First-principles data

Task: estimate the HSE06 hybrid DFT result for a nickel(II) metaphosphate(11-1) slab (space group C2/c, no. 15) (O-terminated, with Ni (out of NiO), O, PO, O, O, O, PO, P (out of PO) and O beneath, from the bulk band edges).
Answer: electron affinity χ 3.91 eV